{"formula": "antipolar orthorhombic (Pbca) HfO2 with Al on 6.25% of the cation sites and compensating vacancies on 1.56% of the O sites", "case": "clamped to the polar phase's (111) plane at +3% biaxial strain, in its own lowest orientation, one quasi-random Hf30Al2O63 cell", "xc": "DFT (r2SCAN)", "remark": "not checked against measurements", "smallest pseudocubic lattice constant [angstrom]": 5.067, "middle pseudocubic lattice parameter [angstrom]": 5.088, "long-axis lattice parameter of the pseudocubic cell [angstrom]": 5.286}
{"formula": "antipolar Pbca phase of ZrO2 with Gd substituted on 12.5% of the cation sites and 3.12% of the O sites vacant for charge compensation", "case": "relaxed lattice parameters and positions (zero stress), one Zr28Gd4O62 SQS, no configurational averaging", "xc": "DFT (LDA)", "remark": "not checked against measurements", "smallest pseudocubic lattice constant [angstrom]": 5.060, "middle pseudocubic lattice parameter [angstrom]": 5.102, "long-axis lattice parameter of the pseudocubic cell [angstrom]": 5.193}
{"formula": "ZrO2 in the antipolar Pbca structure with a cation-site Ce doping level of 37.5%", "case": "relaxed lattice parameters and positions (zero stress), one Zr20Ce12O64 SQS, no configurational averaging", "xc": "r2SCAN+rVV10", "remark": "the antipolar phase is strongly distorted", "smallest pseudocubic lattice constant [angstrom]": 5.235, "middle pseudocubic lattice parameter [angstrom]": 5.239, "long-axis lattice parameter of the pseudocubic cell [angstrom]": 5.326}
{"formula": "O-deficient monoclinic ZrO2 (P21/c) with 3.12% of O sites vacant and uncompensated", "case": "constrained to polar-phase (111) (ε_biaxial = 0%), own most stable orientation, Zr32O62 per cell", "xc": "DFT (r2SCAN)", "remark": "not checked against measurements; the monoclinic phase is strongly distorted", "smallest pseudocubic lattice constant [angstrom]": 5.105, "middle pseudocubic lattice parameter [angstrom]": 5.204, "long-axis lattice parameter of the pseudocubic cell [angstrom]": 5.405}